scalar-relativistic r2SCAN gives an isolated neutral Cl–Cr atom pair (lowest state found, V(r)/(Z_1Z_2e²/4πε_0r)) (remark: not checked against measurements) a screening function χ at an internuclear separation of 1.8 Å of -0.000680 and a screening function χ at an internuclear separation of 2 Å of -0.00124.

CCSD(T)//PBE0-D3(BJ) predicts that the gas-phase reaction GaH3(NMe3) → GaH3 + NMe3 has a BDE_298 of 112.8 kJ/mol.